A Ga atom (bonded to 4 O; 3.16 Å from the defect) at an O vacancy holding one H (charge +1; as H on metal; the missing O was bonded to 2 In, 1 Ga and 1 Zn; nearest metals Ga at 1.7 Å, Zn at 2.0 Å, In at 2.6 Å, In at 2.9 Å and Ga at 3.2 Å) in low-density a-InGaZnO$_{4}$ (ρ = 5.53 g/cm³) was studied in r2SCAN meta-GGA (remark: not checked against measurements; a learned potential made the glass; without the cell's charged background, about 0.2 eV higher per unit of positive charge; with the core hole its sign may differ), where its initial-state Ga 1s core-level binding energy shift relative to the Ga average in the defect-free film equals 0.44 eV and its Ga 1s binding energy shift in the initial-state approximation, relative to the same atom without the defect equals 0.11 eV.